DFT results

dysprosium magnesium germanide (Dy$_{2}$MgGe$_{2}$) [P4/mbm]; r2SCAN meta-GGA (remark: 4f moments left out); magnetic moment per atom 0.0 μB per atom
calcium chromium niobium oxide (Ca$_{2}$CrNbO$_{6}$) [P2$_{1}$/c]; r²SCAN+U; G-modulus 104 GPa; E 261 GPa
MgZn3O4 [Pm-3m]; r2SCAN meta-GGA; optical dielectric constant calculated with r2SCAN 4.32
copper aluminum silicide (Cu$_{4}$AlSi) [P2$_{1}$/m], (10-3) facet; r2SCAN meta-GGA; vacuum work function 4.6 eV
zinc monoxide (ZnO) [P6$_{3}$mc]; a fit to the RPA's screening (on r²SCAN's bands); reciprocal screening length 1.39 Å⁻¹
Li$_{14}$Mg$_{4}$Cd$_{2}$ZnSi$_{7}$Te$_{28}$ [I-4], gap: HSE06, wavelength: 248, period: 100, width: 30, height: 150; Meep, on r²SCAN with the gap of HSE06 (remark: a lower bound); extinction ratio of the wire-grid polariser at a wavelength of 248 nm 66.1 dB
Y2NCl2 [P-3m1]; r²SCAN+D4; incompressibility 41 GPa
Sc$_{4}$CON$_{2}$ [P4/mmm], spin-orbit: if heavy; r²SCAN with the coupling to phonons; electronic heat capacity coefficient calculated with r2SCAN, after any correction for spin-orbit interaction 2.66 mJ/(mol K²)
LiFe2CrV2O8 [C2221]; r²SCAN+U; heat of formation -2.2 eV/atom
ordered PbSb$_{0.25}$P$_{0.75}$(0001) [P-3]; r²SCAN+rVV10; ionization energy 4.3 eV
calcium zirconium nitride (CaZr$_{2}$N$_{3}$) [P-3m1], (0001) facet; r2SCAN meta-GGA; surface formation energy 1.8 J/m^2
europium tantalum tungsten sulfide (EuTa$_{2}$WS$_{6}$) [Amm2]; HSE06 hybrid DFT; calculated electronic band gap 1.6 eV
Sr$_{2}$Fe$_{3}$O$_{3}$Se$_{2}$ [Pbam]; r2SCAN meta-GGA; V/N 16 Å³/atom
LiBiO3 [R-3]; r2SCAN meta-GGA; magnetic moment per atom 0.0 μB per atom
cadmium zinc beryllium telluride (Cd$_{2}$ZnBe$_{7}$Te$_{10}$) [C2]; r²SCAN+rVV10; κ$_{L}$ along a at 300 K (BTE, r2SCAN) 8.96 W/m·K; phonon thermal conductivity along b at 300 K from r²SCAN Boltzmann transport calculations 9.41 W/m·K; lattice thermal conductivity along the c axis at 300 K (BTE, r2SCAN) 9.15 W/m·K; phonon mean free path at which the normalized cumulative κ$_{L}$ reaches 0.5 (BTE with r2SCAN, T = 300 K) 233.8 nm; r2SCAN-BTE orientationally averaged lattice thermal conductivity at 300 K in the isotopically pure limit 9.54 W/m·K; τ$_{4ph}$⁻¹/τ$_{tot}$⁻¹ for heat-carrying modes (r2SCAN-BTE, T = 300 K) 6.9 %
intermetallic TaNb$_{6}$Al [Pmm2]; r2SCAN meta-GGA; magnetic moment per atom 0.0 μB per atom
Pb$_{4}$Zr$_{3}$GeO$_{12}$(11-20) [R3m]; r2SCAN meta-GGA; surface formation energy 0.9 J/m^2
wurtzite GaN [P63mc], temperature: 300, grain: 20; Boltzmann equation in PET-MAD, on a structure that the potential relaxed and DFT didn't; average lattice thermal conductivity at 300 K from the Boltzmann transport equation with a machine-learned potential 214.21 W/m·K; phonon thermal conductivity in the direction of highest conductivity at 300 K from Boltzmann transport calculations with an ML potential 214.31 W/m·K; lowest principal lattice thermal conductivity (LTC) at 300 K from a phonon BTE calculation with a machine learning potential (MLP) 214.16 W/m·K; κ$_{L}$ anisotropy (max/min) at 300 K from the phonon BTE with an ML potential 1.00; average isotopically pure lattice thermal conductivity at 300 K (BTE, machine-learning potential) 290.81 W/m·K; MLIP-BTE average phonon linewidth normalized by frequency at 300 K 0.17 % [experiment: thermal conductivity 2.3 W/(cm K) (wurtzite)]
YAu2Be2 [P4/nmm]; DFT (PBEsol); D$_{calc}$ 10.46 g/cm^3; formation energy ΔE$_{cp}$ relative to the most competing phases 42 meV per atom; electronic density of states at the Fermi level N(E$_{F}$) 0.50 per eV per atom
Ce2AuP2O [P-1]; Boltzmann equation in r²SCAN (remark: without scattering by spins); highest-to-lowest directional ratio of lattice thermal conductivity κ$_{l}$ at 300 K obtained by solving the BTE with r2SCAN force constants 2.56; minimum over directions of the lattice thermal conductivity κ$_{l}$ at 300 K from r2SCAN Boltzmann transport 1.71 W/m·K; Tr(κ$_{L}$)/3 (r2SCAN, T = 300 K) 2.9 W/m·K
iron orthotantalate (FeTaO$_{4}$) [P2$_{1}$/c]; HSE06, on the structure from r²SCAN+U; ε$_{inf}$ 5.32
Cs$_{2}$Hg$_{2}$ZnSnSb$_{4}$ [Pmn2$_{1}$]; HSE06 hybrid DFT; magnetic moment per atom 0.0 μB per atom
ZnZrO3 [R-3c]; HSE06 hybrid DFT; calculated direct gap E$_{g}$^dir 5.43 eV
intermetallic MnIn(110) [P4/mmm]; r2SCAN meta-GGA; vacuum work function 4.4 eV